Calculated properties

ZnGa₂O₄ (100)/WN (101̄2) interface
functional: r2SCAN+rVV10
remark: carriers leaked into the film; this method missed its lab check
static dielectric constant ε_⊥ of the film perpendicular to its plane: 10.5

Zr₂Ga/4H-SiC (0001) contact
functional: r2SCAN with HSE06 band edges
remark: this method failed its lab check
n-SBH: 0.97 eV
p-SBH: 2.17 eV

a-Al₀.₆Hf₀.₄O₁.₀₃N₀.₄₄ on GaN
functional: r2SCAN with hybrid band edges
remark: a learned potential made the glass
valence-edge offset (barrier for holes): 0.151 eV

P63/mmc AuSn(10-11) on C2/m Ti8Se3(20-1)
functional: r2SCAN+rVV10
separation work: 3.50 J/m2
minimum distance across the interface d_min: 2.68 Å
Φ(film) − Φ(substrate): 0.96 eV